## α-cristobalite SiO2(101) with 4.9 single silanols per nm², etch step (*O)3SiBr + HCl(g) → (*O)2SiBrCl + *OH (HCl breaking the Si-O back bond), 1.63 nm² cell
HSE06-D3(BJ)//r2SCAN+rVV10 with a ωB97M-V cluster correction results
remark: r2SCAN+rVV10 missed its lab check on barriers
activation barrier (from the adsorbed state): 1.88 eV

## amorphous InGaZnO_x (In/Ga/Zn molar ratio 3/1/1), O atom (bonded to 3 In and 1 Zn; 2.82 Å from the defect) at an O vacancy (charge 0; the missing O was bonded to 2 In and 2 Zn; nearest metals In at 1.6 Å, In at 1.8 Å, Zn at 2.3 Å, Zn at 2.5 Å and Zn at 3.2 Å)
LAK on r2SCAN geometries results
remark: such values missed their lab check; a learned potential made the glass; includes a lasting rearrangement of the glass
quadrupole coupling C_Q of ¹⁷O: -2.91 MHz

## CH₂/PtSi(011) (b < a < c setting, Si-terminated) with 15.8 Si/nm² preadsorbed, slab cell with a surface area of 1.58 nm²
r2SCAN+rVV10//rev-vdW-DF2 results
remark: the same calculation in rev-vdW-DF2 missed its lab check on clean surfaces; the search may have missed a lower arrangement of the layer
formation energy (against CH4(g) and H2(g)): 0.28 eV

## amorphous InGaZnO_x (In/Ga/Zn molar ratio 4/1/1), In atom (bonded to 5 O; to 6 O without the defect; 2.51 Å from the defect) at an O vacancy holding one H (charge +1; as H on metal; the missing O was bonded to 3 In; nearest metals In at 2.1 Å, In at 2.3 Å, In at 2.5 Å, In at 3.1 Å and In at 3.2 Å)
LAK on r2SCAN geometries results
remark: such values missed their lab check, which had only other elements; a learned potential made the glass
quadrupole coupling C_Q of ¹¹⁵In: 101 MHz

## monoclinic HfO2 (space group P21/c), Ba on Hf's site next to N on O's site, charge +2, spin 1/2, on the O site with 3 Hf at a mean 2.08 Å, about C1 symmetry, nucleus: O with 3 Hf at 2.06 to 2.10 Å, 2.53 Å from the atom with the most spin
DD-PBE0 on HSE06 geometries results
isotropic ¹⁷O hyperfine coupling a: -6.00 MHz
axial ¹⁷O hyperfine coupling b (A∥ = a + 2b): -4.43 MHz
quadrupole coupling eQVzz/h of ¹⁷O: -1.11 MHz
net spin on the atom (in its Voronoi cell): 0.024 electrons

## hydrogenated amorphous silicon carbide (a-SiC:H, 42 at.% H, Si₄₀C₄₄H₆₀ cell), reaction Si-CH3 + CH3OH → Si-OCH3 + CH4 of one molecule with one Si-CH3 bond, single Si–C bond (1.87 Å) selected for a low-lying transition state, with the Si under attack coordinated by 1 H + 3 C and the leaving C coordinated by 3 H + 1 Si, angles to the bond 107°, 112° and 114°
r2SCAN on r2SCAN+rVV10 geometries results
remark: barely checked against measurements; the glass is a bond-switching model; probably about 0.2 eV too low, to judge by coupled cluster on molecules
transition-state energy (relative to the free gas and the empty glass): 2.05 eV
activation barrier (from the molecule's lowest state beside the bond): 1.78 eV

## non-crystalline In-Ga oxide of metal composition In:Ga = 1:5, O atom (bonded to 2 In and 2 Ga; 3.35 Å from the defect) at interstitial H (charge -1; as a hydroxyl; nearest metals Ga at 2.6 Å, Ga at 2.6 Å, Ga at 2.8 Å, Ga at 2.8 Å and In at 3.0 Å)
DFT (r2SCAN) results
remark: such values missed their lab check; a learned potential made the glass; the structure isn't a minimum in HSE06; metals trap two of the electrons, and in HSE06 such forms are almost never as stable as charge +1; includes a lasting rearrangement of the glass
quadrupole coupling C_Q of ¹⁷O: 2.30 MHz
field-gradient asymmetry η: 0.42

## SiH₃F* → SiH₃* + F* on Si/Ti-terminated Ti₅Si₃(0001)
harmonic transition-state theory on r2SCAN+rVV10//rev-vdW-DF2 results
remark: the same calculation in rev-vdW-DF2 missed its lab check on barriers; run without spin, with rev-vdW-DF2's change with spin added; the program warned about an electronic state; it probably has a faster way to split
log10 of the forward rate constant in s⁻¹ (200 °C): 9.0
log10 of the forward rate constant in s⁻¹ (300 °C): 9.7
log10 of the forward rate constant in s⁻¹ (400 °C): 10.3
log10 of the backward rate constant in s⁻¹ (300 °C, per site at unit coverages): 0.1
log10 of the reaction probability per collision from the gas (300 °C): 0.0

## amorphous Ga-Zn oxide (Ga:Zn = 1:1), Zn atom (bonded to 5 O at 1.94 to 2.16 Å), defect-free, quenched sample 8
HSE06 on r2SCAN geometries results
remark: such values missed their lab check; a learned potential made the glass
quadrupole coupling C_Q of ⁶⁷Zn: 19.8 MHz

## amorphous Ga-Zn-O (Ga:Zn = 1:2) containing one interstitial O₂ molecule, void-adjacent site where it sits as triplet O₂ in charge state 0, one O not bonded to any metal, the other bonded to Zn at 2.49 Å
HISS results
remark: a learned potential made the glass; not checked against measurements, and a related check on crystals missed; one site in one model
transition level below conduction band (0/-2): 1.00 eV
transition level below conduction band (0/-1): 1.05 eV
transition level below conduction band (-1/-2): 0.94 eV

## cubic lanthana (space group Ia3̄, #206), point defect Arᵢ
DD-RSH-CAM results
remark: the carriers may be the host's own; a lower state may be missing; a charge may not be stable; the guest may have taken a host atom's site; this method missed its lab check on levels
zero phonon line (electron capture at charge +1): 4.91 eV
relaxation energy (electron capture at charge +1): 2.29 eV
emission peak if radiative (electron capture at charge +1): 2.61 eV
emission width at 300 K (electron capture at charge +1): 0.86 eV

## HfF₄(1̄11) facet, top Hf atom (originally bonded to 6 F) carrying 2 OCH3 (the surface has 2 F fewer), 1.78 nm² slab cell
r2SCAN+rVV10 results
remark: a state may be metastable
Bader charge of the Hf atom: 2.79 e
total Bader charge of the ligands: -1.19 e
outward displacement of the Hf atom: 0.00 Å
length of the Hf atom's shortest bond to the surface: 2.11 Å
number of the Hf atom's remaining bonds to the surface: 3